Calculated properties

crystal	system	theory	remark	layer-resolved out-of-plane cation–anion polar shift (cation layer 2) [Å]	layer-resolved out-of-plane cation–anion polar shift (cation layer 3) [Å]	layer-resolved out-of-plane cation–anion polar shift (cation layer 4) [Å]	layer-resolved out-of-plane cation–anion polar shift (cation layer 5) [Å]	layer-resolved out-of-plane cation–anion polar shift (cation layer 6) [Å]	layer-resolved out-of-plane cation–anion polar shift (cation layer 7) [Å]
(001)-oriented polar orthorhombic ZrO2 (space group Pca2_1) between short-circuited (110)-oriented molybdenum electrodes	8 cation planes thick, bcc Mo strained to fit the film, abrupt single-domain model, polarization counted from cubic fluorite, with 1/2 N added for each outermost cation at its top interface, polarized away from the top interface, planes counted from the interface that the polarization points away from	r²SCAN+rVV10	not checked against measurements	0.26	0.28	0.28	0.28	0.29	0.28
a shorted capacitor of polar (Pca21) Hf0.5Zr0.5O2 (001) between RuAl(110) electrodes	8 cation planes thick, ordered alloy, CsCl-type RuAl strained to fit the film, abrupt single-domain model, polarization counted from cubic fluorite, with 1/2 O added and 1/2 H added for each outermost cation at its top interface, polarized toward the top interface, planes counted from the interface that the polarization points away from	r²SCAN+rVV10	not checked against measurements	0.29	0.30	0.30	0.30	0.30	0.30
(001)-oriented polar orthorhombic Hf0.5Zr0.5O2 (space group Pca2_1) between short-circuited (110)-oriented molybdenum electrodes	8 cation planes thick, ordered alloy, bcc Mo strained to fit the film, abrupt single-domain model, polarization counted from cubic fluorite, polarized from bottom to top, one added H atom between cation planes 3 and 4 from the bottom, one per 79 Å², neutral cell, planes counted from the interface the polarization points away from	r²SCAN+rVV10	not checked against measurements	0.21	0.26	0.31	0.31	0.32	0.31